First-principles data

* Al2Ti (space group Cmmm), rearranged defect that began as C on Al's site, begun on the 2b Al site, with the a axis shorter than b: r2SCAN (remark: not checked against measurements; a host atom left its site as it relaxed) relative formation energy of C (most stable site = 0) under extreme Al-rich conditions, at which a native defect forms at no energy cost 2.02 eV, relative formation energy of C (most stable site = 0) under extreme Ti-rich conditions, at which a native defect forms at no energy cost 1.25 eV, formation energy relative to the most stable C site, at the midpoint of the chemical potential range 1.63 eV